DFT results

| compound | case | functional | remark | result |
|---|---|---|---|---|
| clean ruthenium (0001) surface | reaction Hf(NMe2)4 → C8H23HfN4* + H* (by C-H scission; Hf(NMe2)4 = tetrakis(dimethylamido)hafnium) at a full inhibitor layer of (dimethylamino)trimethylsilane (bound by SiMe3(NMe2) → SiC5H14N* + ½ H2; 1.9 per nm²), less one molecule per cell,, 1.57 nm² cell | rev-vdW-DF2//r2SCAN+rVV10 | not checked against measurements; the inhibitors move aside, over an unknown barrier | energy of the adsorbed products relative to the separated reactants -2.80 eV |
| clean molybdenum (110) surface | reaction [S]* + Mo(CO)6 → [S]Mo(CO)5* + CO at a full inhibitor layer of hexanethiol (bound by HexSH → C6H13* + S* + ½ H2; 2.6 per nm²), 1.54 nm² cell | r2SCAN+rVV10 | not checked against measurements; the separated products may be too high | net reaction energy with reactants and products at infinite separation 0.15 eV |